First-principles data

DFT (PBEsol) gives Mg₃FeF₈ (space group Cmmm) a bulk modulus of 103 GPa.